{"formula": "CsMn2AsS", "sg": "I4mm", "xc": "GGA-PBE", "largest local moment [Bohr magnetons]": 3.40, "magnetic polarization J [T]": 0.00, "energy gain of the FM state over the most stable alternative spin configuration [meV per magnetic atom]": -353}
{"formula": "MgMnPb", "sg": "P4/nmm", "xc": "r2SCAN meta-GGA", "largest local moment [Bohr magnetons]": 4.03, "magnetic polarization J [T]": 0.00, "Fermi-level spin polarization magnitude [%]": 0.0, "energy gain of the FM state over the most stable alternative spin configuration [meV per magnetic atom]": -12}
{"formula": "CuCd2O3", "sg": "Immm", "xc": "r2SCAN meta-GGA", "largest local moment [Bohr magnetons]": 0.50, "magnetic polarization J [T]": 0.00, "Fermi-level spin polarization magnitude [%]": 0.0, "energy gain of the FM state over the most stable alternative spin configuration [meV per magnetic atom]": -87.5}
{"formula": "Co2IrPd2", "sg": "I4/mmm", "xc": "r2SCAN meta-GGA", "largest local moment [Bohr magnetons]": 2.25, "magnetic polarization J [T]": 1.00, "Fermi-level spin polarization magnitude [%]": 56, "energy gain of the FM state over the most stable alternative spin configuration [meV per magnetic atom]": 15}
{"formula": "LiFe2Cl6", "sg": "Fdd2", "xc": "r²SCAN+rVV10", "largest local moment [Bohr magnetons]": 3.80, "magnetic polarization J [T]": 0.00, "energy gain of the FM state over the most stable alternative spin configuration [meV per magnetic atom]": -3.4}
{"formula": "MnFeBeSi", "sg": "I-4m2", "xc": "r2SCAN meta-GGA", "largest local moment [Bohr magnetons]": 2.38, "magnetic polarization J [T]": 0.72, "Fermi-level spin polarization magnitude [%]": 62, "energy gain of the FM state over the most stable alternative spin configuration [meV per magnetic atom]": 31}
{"formula": "UPH", "sg": "P-6m2", "xc": "r²SCAN+rVV10", "remark": "the magnetic order is undecided", "largest local moment [Bohr magnetons]": 1.59, "magnetic polarization J [T]": 0.49, "Fermi-level spin polarization magnitude [%]": 86, "energy gain of the FM state over the most stable alternative spin configuration [meV per magnetic atom]": 0.6}
{"formula": "VOBr2", "sg": "C2", "xc": "r²SCAN+rVV10", "largest local moment [Bohr magnetons]": 0.71, "magnetic polarization J [T]": 0.00, "energy gain of the FM state over the most stable alternative spin configuration [meV per magnetic atom]": -4}
{"formula": "CsMnF4", "sg": "P3", "xc": "r²SCAN+U", "remark": "the magnetic order is undecided", "largest local moment [Bohr magnetons]": 3.27, "magnetic polarization J [T]": 0.36, "energy gain of the FM state over the most stable alternative spin configuration [meV per magnetic atom]": 0.0, "observed": "CsMnF4 (phase not stated): ordered moment = 4.04 μB (powder, for Mn, neutron diffraction)"}
{"formula": "Mn2OCl2", "sg": "I4/mmm", "xc": "r²SCAN+U+rVV10", "largest local moment [Bohr magnetons]": 4.07, "magnetic polarization J [T]": 0.00, "energy gain of the FM state over the most stable alternative spin configuration [meV per magnetic atom]": -104}
{"formula": "FeTe2", "sg": "Pa-3", "xc": "r2SCAN meta-GGA", "largest local moment [Bohr magnetons]": 3.18, "magnetic polarization J [T]": 0.00, "Fermi-level spin polarization magnitude [%]": 0.0, "energy gain of the FM state over the most stable alternative spin configuration [meV per magnetic atom]": -66}
{"formula": "RbUF6", "sg": "Cmme", "xc": "r²SCAN+rVV10", "largest local moment [Bohr magnetons]": 0.86, "magnetic polarization J [T]": 0.00, "energy gain of the FM state over the most stable alternative spin configuration [meV per magnetic atom]": -3}